Simulation summary

With LDA, we obtain for L12 AgPt3 (+1% uniaxial strain along [110], other dimensions held) a ⟨vF⟩ of 4.121 10⁵ m/s.